crystal	space group	method	result
InZr2N	R-3m, rhombohedral	GGA-PBEsol	ΔEf -1.19 eV atom⁻¹
In2BaTe4	Cccm, orthorhombic	r²SCAN	volume per atom 39.0 Å³/atom